Calculated properties

crystal & case & theory & remark & E_ads of the unreacted molecule (negative = bound) [eV] \\
\hline
low-cristobalite SiO2(101) with 4.9 single silanol groups per square nanometre & reaction O-SiH2(NEt2)* + O3 → O-SiH2(NEtCHMe-OOOH)* (oxidant's insertion; following O-H* + SiH2(NEt2)2 → O-SiH2(NEt2)* + HNEt2; the grafted Si is bonded to one O of the surface), 1.63 nm² supercell & RPBE//r2SCAN+rVV10 & not checked against measurements; an electron probably moves on adsorption; the surface has already gained unpaired spins & -0.03 \\